Calculated properties

| crystal | case | functional | remark | defect formation energy of the +5 charge state for E_F at the valence band edge [eV] |
|---|---|---|---|---|
| cubic perovskite strontium titanium trioxide | point defect Ir_Sr, with the pure elements as reservoirs | HSE06 | an unsure finite-size correction; a hybrid suits this metal reservoir poorly; not checked against measurements | 1.88 |